{"formula": "SrCa₂As₂", "sg": "P-3m1, no. 164", "case": "+2.4% (0001) biaxial strain, out-of-plane dimension fixed", "xc": "r2SCAN+D3(BJ)-ATM", "remark": "without LO-TO splitting", "top zone-centre optical mode [1/cm]": 205}
{"formula": "Na3HF2", "sg": "Immm", "case": "+0.8% uniaxial strain along [001]", "xc": "SevenNet-0 (machine-learned potential)", "mean atomic volume [A^3/atom]": 13.3}
{"formula": "Mg2RhAl3", "sg": "R-3m", "xc": "DFT (r2SCAN)", "formation energy from the elements [eV per atom]": -0.46}
{"formula": "Na₂Zn₂PAs", "sg": "P-6m2, no. 187", "xc": "DFT-PBEsol", "remark": "doubtful", "static dielectric constant": 18.9}
{"formula": "CsInCl₂", "sg": "C2/c, no. 15", "case": "at the lattice parameters of CsInBr₂", "xc": "HISS", "computed minimum direct band gap [eV]": 3.738}
{"formula": "ordered Sc₀.₈₇₅Ga₀.₁₂₅N", "sg": "P4/mmm, no. 123", "xc": "PBE0", "mean atomic volume [A^3/atom]": 11.1}
{"formula": "MgZn₄SSe₄", "sg": "I-4m2, no. 119", "xc": "PET-OMAD-S+D3(BJ) (machine-learned potential)", "elastic tensor component C44 [GPa]": 30.34, "Poisson's ratio (Hill)": 0.337, "longitudinal sound velocity v_l (polycrystalline) [km/s]": 4.484, "polycrystalline shear wave velocity [km/s]": 2.225, "θ_D from elastic constants [K]": 266.6}
{"formula": "TiCu₃", "sg": "Fm-3m, no. 225", "xc": "r2SCAN+D3(BJ)", "density of states N(E) averaged over approximately E_F ± 0.2 eV [states/eV per atom]": 0.677, "mean Fermi velocity ⟨v_F⟩ [10⁵ m/s]": 3.553}
{"formula": "Nd2Ir3Pt", "sg": "R-3m", "xc": "DFT (r2SCAN)", "net spin moment [μB per atom]": 1.10}
{"formula": "ordered Sn₀.₁Ge₀.₂Si₀.₇", "sg": "R3m, no. 160", "xc": "PET-OMat-S (machine-learned potential)", "elastic tensor component C44 [GPa]": 43.05, "Poisson's ratio (Hill)": 0.222, "empirical Vickers hardness estimate [GPa]": 7.376, "longitudinal sound velocity v_l (polycrystalline) [km/s]": 6.324, "polycrystalline shear wave velocity [km/s]": 3.782, "θ_D from elastic constants [K]": 442.1}
{"formula": "ZrV₂CN₂", "sg": "Imm2, no. 44", "xc": "DFT (r2SCAN)", "mean atomic volume [A^3/atom]": 10.1}
{"formula": "Nb₄VC₂N₃", "sg": "P-6m2, no. 187", "xc": "AM05", "density of states N(E) averaged over approximately E_F ± 0.2 eV [states/eV per atom]": 0.488}